Within r2SCAN+rVV10, the reaction Ga(CH3)3(g) → Ga(CH3)2* + CH3* (dissociative adsorption; Ga(CH3)2 goes to the N atom and CH3 to the In atom) at two bonded surface atoms (bare In and bare N) on bare InN(112̄0) (1.40 nm² cell) is found to have a transition-state Bader charge of the reacting N atom of -1.57 e, a transition-state Bader charge of the reacting In atom of 1.54 e, a transition-state Bader charge of the reacting Ga atom of 1.40 e and a transition-state Bader charge of the reacting C atom of -0.54 e.
The etch step *Ga + *NH2 + HCl(g) → *Ga-Cl + NH3(g) (HCl turning NH2 into NH3) on GaN(0001) with every outermost Ga singly capped (NH₂:NH₃ = 3:1) (1.05 nm² cell) was studied in r2SCAN+rVV10 (remark: the polar slab has an unscreened field; the saddle covers only a later part of the step; the saddle may be that of another motion), where its transition-state Bader charge of the reacting N atom equals -1.27 e, its transition-state Bader charge of the reacting Cl atom equals -0.80 e and its transition-state Bader charge of the reacting H atom equals 0.47 e.